Task: estimate the HSE06-D3//r²SCAN+rVV10 result for MoO₂Cl₂/AlN(101̄0), clean surface (coverage 1.08 per nm², reacted: split into MoO2Cl (on Al and N) and Cl (on Al), 1 Mo-Cl bond opened) (remark: not checked against measurements; other products may be lower).
Answer: adsorption energy of the reacted state relative to the gas-phase molecule (negative if exothermic) -5.16 eV

Task: estimate the rev-vdW-DF2//r²SCAN+rVV10 result for ClF₃(ads) on dehydrated amorphous SiO₂, 1.4 free OH per 100 Å², strained Si exposed (coverage 0.69 per nm², reacted: split into OFCl (with O from the surface, unbound) and 2 × F (on Si), 2 Cl-F bonds opened) (remark: the same calculation in r2SCAN+rVV10 missed its lab check; one small patch, and a learned potential made the glass; the surface is metastable, as it has a lower form; other products may be lower).
Answer: adsorption energy of the reacted state relative to the gas-phase molecule (negative if exothermic) -4.18 eV

Q: What does RPBE-D3//r²SCAN+rVV10 give for SOCl₂/Si(100)-(2×1)-Cl (one Cl bonded to each dimer atom) (coverage 0.85 per nm², reacted: split into SCl2 (unbound) and O (on Si), 1 S-O bond opened) (remark: not checked against measurements; other products may be lower)?
A: The adsorption energy of the reacted state relative to the gas-phase molecule (negative if exothermic) is -2.01 eV.

Task: estimate the HSE06-D3//r²SCAN+rVV10 result for SiHMe3 adsorbed on amorphous Si3N4 with 4.3 NH2 and 4.3 NH per nm² (coverage 0.86 per nm², reacted: split into SiC3H9 (on N) and H (on Si), 1 Si-H bond opened) (remark: not checked against measurements; one small patch, and a learned potential made the glass; the surface is metastable, as it has a lower form; other products may be lower).
Answer: adsorption energy of the reacted state relative to the gas-phase molecule (negative if exothermic) -0.77 eV

Task: estimate the r²SCAN+rVV10 result for SiCl₄ on hydroxyl-covered α-Al₂O₃ (11̄02) with μ1-OH and bridging OH densities of 4.1 and 4.1 nm⁻², respectively (coverage 0.82 per nm², reacted: split into SiCl3 (on O) and Cl (on Al), 1 Si-Cl bond opened) (remark: not checked against measurements; other products may be lower).
Answer: adsorption energy of the reacted state relative to the gas-phase molecule (negative if exothermic) -1.88 eV

Task: estimate the r²SCAN+rVV10 result for O₃/GaN(101̄0), clean surface (coverage 1.01 per nm², reacted: split into O2 (on Ga) and O (on N), 1 O-O bond opened) (remark: not checked against measurements; other products may be lower).
Answer: adsorption energy of the reacted state relative to the gas-phase molecule (negative if exothermic) -3.20 eV

Task: estimate the HSE06-D3//r²SCAN+rVV10 result for SiMe2(NMe2)2 adsorbed on bare monoclinic HfO2(-111) (coverage 0.76 per nm², reacted: split into SiC4H12N (on Hf and O) and C2H6N (on Hf), 1 Si-N bond opened) (remark: not checked against measurements; other products may be lower).
Answer: adsorption energy of the reacted state relative to the gas-phase molecule (negative if exothermic) -2.86 eV

Task: estimate the r²SCAN+rVV10 result for Hf(MeCp)2Me(OMe) adsorbed on Ru(0001), with a quarter layer of O in hcp hollows (2×2) (coverage 0.57 per nm², reacted: split into HfC13H17O (on O) and CH3 (on Ru), 1 Hf-C bond opened) (remark: not checked against measurements; other products may be lower).
Answer: adsorption energy of the reacted state relative to the gas-phase molecule (negative if exothermic) -2.83 eV